compound & space group & system & method & result & measured \\
\hline
α-BeCl$_2$ & Ibam & - & r2SCAN+rVV10 & density 2.04 g/cm³; energy above competing phases 16 meV/atom; cohesive energy 3.86 eV/atom & density = 1.9 g/cm³ (orthorhombic); BeCl2 (phase not stated): cohesive energy = 245.4 kcal/mol, or 3.547 eV per atom (298 K) \\
LiMgPdIn & F-43m & - & r²SCAN & density 6.09 g/cm³; energy above competing phases 128 meV/atom; cohesive energy 2.89 eV/atom; states at Fermi level 0.32 per eV per atom & - \\
Th(CN$_2$)$_2$ & I4/mmm & - & r2SCAN+D4 & density 5.55 g/cm³; energy above competing phases -120 meV/atom & - \\
Li3PbF6 & R3 & - & rev-vdW-DF2 & density 5.01 g/cm³; states at Fermi level 0.417 per eV per atom & - \\
BaB$_2$O$_4$ & Aea2 & - & r²SCAN & density 3.75 g/cm³; cohesive energy 6.57 eV/atom & BaB2O4 (β, R3c): density = 3.85 g/cm³ (single crystal) \\
WOBr$_3$ & C2/m & nonmagnetic calculation & r²SCAN & density 5.41 g/cm³; cohesive energy 4.06 eV/atom & WOBr3 (phase not stated): density = 5.87 g/cm³ \\
Mg$_6$SbP$_2$ & Immm & - & r²SCAN & density 2.66 g/cm³; energy above competing phases 304 meV/atom; cohesive energy 2.47 eV/atom; states at Fermi level 0.34 per eV per atom & - \\
Y$_2$C$_2$I & C2/m & - & r2SCAN+rVV10 & density 5.31 g/cm³; energy above competing phases 18 meV/atom; cohesive energy 5.94 eV/atom; states at Fermi level 0.31 per eV per atom & - \\